Computed values

[r²SCAN+rVV10] Cu2CdGeTe2.5Se1.5 (I-42m), chemically disordered alloy: mixing enthalpy ΔH_mix = 13.4 meV per atom, regular-solution coefficient of the mixing energy = 0.114 eV per shared site, D_calc = 5.97 g/cm^3, V/V_Vegard − 1 = 0.0 %
[DFT (r2SCAN)] ScSe0.5As0.5 (Fm-3m), chemically disordered alloy: mixing enthalpy ΔH_mix = -54.8 meV per atom, regular-solution coefficient of the mixing energy = -0.439 eV per shared site, D_calc = 4.94 g/cm^3, V/V_Vegard − 1 = 0.2 %
[DFT (r2SCAN)] SrTi0.25Ru0.75O3 (Pm-3m), chemically disordered alloy: mixing enthalpy ΔH_mix = -27.3 meV per atom, regular-solution coefficient of the mixing energy = -0.727 eV per shared site, spin magnetisation per atom = 0.30 Bohr magnetons per atom, D_calc = 6.15 g/cm^3, V/V_Vegard − 1 = -0.7 %
[DFT (r2SCAN)] FeSn1.5Zr0.5 (I4/mcm), random alloy: mixing enthalpy ΔH_mix = -106.3 meV per atom, regular-solution coefficient of the mixing energy = -0.851 eV per shared site, D_calc = 8.11 g/cm^3, V/V_Vegard − 1 = -0.4 %